Computed values

Calculations on LuNb6Cl18(10-14) surface [R-3, No. 148] (top layer Cl, then Cl, Cl, Cl, Nb and Cl, from the bulk band edges) with r2SCAN+rVV10 yield an ionisation energy of 5.81 eV.